{"compound": "cubic TbZn₂Ga", "space_group": "Fm3̄m", "method": "DFT (PBE)", "D(E) averaged from about 0.2 eV below to about 0.2 eV above E_F [states/eV per atom]": 1.181, "average v_F [10⁵ m/s]": 2.623, "spin polarization ratio near the Fermi energy [%]": -58.42, "largest local magnetic moment (spin contribution) [μ_B]": 6.551}
{"compound": "cubic Au₃Ga", "space_group": "Pm3̄m", "method": "DFT (PBEsol)", "D(E) averaged from about 0.2 eV below to about 0.2 eV above E_F [states/eV per atom]": 0.372, "average v_F [10⁵ m/s]": 9.055, "G_Hill [GPa]": 11.88, "E_VRH [GPa]": 34.72, "second-order elastic constant C11 [GPa]": 159.8, "second-order elastic constant C12 [GPa]": 141.5}
{"compound": "rutile-type WO₂", "method": "DFT-LDA", "D(E) averaged from about 0.2 eV below to about 0.2 eV above E_F [states/eV per atom]": 0.261, "relative energy E_rel (reference: P63/mmc structure) [meV per atom]": 14.83}
{"compound": "trigonal FeAlNAs", "space_group": "P3m1", "method": "PW91", "remark": "not the ground state", "D(E) averaged from about 0.2 eV below to about 0.2 eV above E_F [states/eV per atom]": 0.812, "average v_F [10⁵ m/s]": 2.955, "spin polarization ratio near the Fermi energy [%]": -46.99, "largest local magnetic moment (spin contribution) [μ_B]": 3.013}
{"compound": "RuCoSi4", "space_group": "R-3m", "system": "at 5 GPa", "method": "r2SCAN meta-GGA", "remark": "doubtful: the average over energy may be far from the value at the Fermi level itself, and can even change the other way", "D(E) averaged from about 0.2 eV below to about 0.2 eV above E_F [states/eV per atom]": 0.278}
{"compound": "hexagonal NbWS₄", "space_group": "P6̄m2", "method": "PBEsol+SOC", "D(E) averaged from about 0.2 eV below to about 0.2 eV above E_F [states/eV per atom]": 0.446}
{"compound": "bct Sn", "space_group": "I4/mmm", "lab value": "Sn (I41/amd): Young's modulus 50 GPa (293 K, annealed); Sn (β (tetragonal), I41/amd): shear modulus 20.6 GPa", "method": "DFT-LDA", "D(E) averaged from about 0.2 eV below to about 0.2 eV above E_F [states/eV per atom]": 0.525, "average v_F [10⁵ m/s]": 15.36, "G_Hill [GPa]": 13.14, "E_VRH [GPa]": 36.66, "second-order elastic constant C11 [GPa]": 67.22, "second-order elastic constant C12 [GPa]": 53.30}
{"compound": "rock-salt LaS", "space_group": "Fm3̄m", "method": "DFT (PBE)", "D(E) averaged from about 0.2 eV below to about 0.2 eV above E_F [states/eV per atom]": 0.580, "average v_F [10⁵ m/s]": 6.880, "G_Hill [GPa]": 40.64, "E_VRH [GPa]": 104.5, "second-order elastic constant C11 [GPa]": 194.6, "second-order elastic constant C12 [GPa]": 24.16}